First-principles data

compound & symmetry & method & remark & result \\
\hline
BaCuLaO$_6$Ru & No. 82 & DFT (r2SCAN) & - & average copper spin moment with its induced spin polarisation included 0.79 μ_B; average ruthenium spin moment with its induced spin polarisation included 2.75 μ_B \\
AgFeBr4 & P-42c & r²SCAN+U+rVV10 & - & average iron spin moment with its induced spin polarisation included 5 μ_B \\
As$_2$FeK$_3$ & No. 72 & DFT (r2SCAN) & - & average iron spin moment with its induced spin polarisation included 4.3 μ_B \\
CoMgSn & No. 129 & DFT (r2SCAN) & - & average cobalt spin moment with its induced spin polarisation included 1.01 μ_B \\
F$_6$FrInNi & No. 74 & r²SCAN+U & - & average nickel spin moment with its induced spin polarisation included 2 μ_B \\
CaMnSiO4(OH) & P212121 & r²SCAN+U & - & average manganese spin moment with its induced spin polarisation included 4 μ_B \\
BaTiF5 & C2/c & r²SCAN+U & - & average titanium spin moment with its induced spin polarisation included 1 μ_B \\
AgO$_8$Re$_2$ & No. 2 & r²SCAN+rVV10 & - & average silver spin moment with its induced spin polarisation included 1 μ_B \\
Co$_2$Hf$_2$Sn & No. 65 & DFT (r2SCAN) & - & average cobalt spin moment with its induced spin polarisation included 0.54 μ_B \\
MnN$_2$Sr & No. 14 & DFT (r2SCAN) & - & average manganese spin moment with its induced spin polarisation included 2.3 μ_B \\
CoN$_3$Sr$_3$ & No. 176 & DFT (r2SCAN) & - & average cobalt spin moment with its induced spin polarisation included 3.84 μ_B \\
Al$_8$Mn$_4$Tm & No. 139 & DFT (r2SCAN) & With all its spins parallel, the crystal lies 28 meV per spin above this order in r2SCAN, which is far less than in the model. So its spins don't follow the model, and none of these values can be relied on & average manganese spin moment with its induced spin polarisation included 2.48 μ_B \\
CdF$_6$Na$_2$Ni & No. 14 & r²SCAN+U & - & average nickel spin moment with its induced spin polarisation included 2 μ_B \\
Al$_4$Ni$_5$Ti & No. 123 & DFT (r2SCAN) & - & average titanium spin moment with its induced spin polarisation included 0.93 μ_B \\
CInTiZr$_2$ & No. 123 & DFT (r2SCAN) & - & average titanium spin moment with its induced spin polarisation included 0.97 μ_B \\
CCoZr$_3$ & No. 63 & DFT (r2SCAN) & - & average cobalt spin moment with its induced spin polarisation included 0.75 μ_B \\
FeSiTi & No. 62 & DFT (r2SCAN) & - & average iron spin moment with its induced spin polarisation included 1.99 μ_B \\
BiCu$_3$O$_4$ & No. 223 & DFT (r2SCAN) & - & average copper spin moment with its induced spin polarisation included 0.66 μ_B \\
AgF$_5$Sc & No. 71 & DFT (r2SCAN) & - & average silver spin moment with its induced spin polarisation included 1 μ_B \\
CCa$_2$Mn$_2$Si$_2$ & No. 12 & DFT (r2SCAN) & - & average manganese spin moment with its induced spin polarisation included 2.53 μ_B \\
Nb$_4$Sn$_2$V & No. 166 & DFT (r2SCAN) & - & average vanadium spin moment with its induced spin polarisation included 1.29 μ_B \\
Bi$_2$MgMnO$_6$ & No. 14 & r²SCAN+U & - & average manganese spin moment with its induced spin polarisation included 3 μ_B \\
Cr$_3$Li$_4$MnO$_{16}$P$_4$ & No. 6 & r²SCAN+U & - & average manganese spin moment with its induced spin polarisation included 5 μ_B \\
Br$_6$Fe$_2$I$_2$Li & No. 2 & r²SCAN+U+rVV10 & - & average iron spin moment with its induced spin polarisation included 4.5 μ_B \\
Fr₂RbMoF₆ & Fm3̄m & r²SCAN+U & - & average molybdenum spin moment with its induced spin polarisation included 3 μ_B \\
AgScTi & No. 129 & DFT (r2SCAN) & - & average titanium spin moment with its induced spin polarisation included 1.02 μ_B \\
K3Sc2CrSe6 & C2/m & r²SCAN+rVV10 & - & average chromium spin moment with its induced spin polarisation included 3 μ_B \\
CdEuMgP$_2$ & No. 156 & r²SCAN+U & - & average europium spin moment with its induced spin polarisation included 6.99 μ_B \\
O$_{12}$ReY$_6$ & No. 148 & DFT (r2SCAN) & - & average rhenium spin moment with its induced spin polarisation included 1 μ_B \\
CuO$_6$SnTe & No. 15 & r²SCAN+U & - & average copper spin moment with its induced spin polarisation included 1 μ_B \\
IrLi$_2$MnO$_6$ & No. 5 & DFT (r2SCAN) & - & average manganese spin moment with its induced spin polarisation included 2.77 μ_B; average iridium spin moment with its induced spin polarisation included 2.73 μ_B \\
BaFeMn$_2$O$_9$Si$_2$ & No. 5 & r²SCAN+U & - & average iron spin moment with its induced spin polarisation included 5 μ_B \\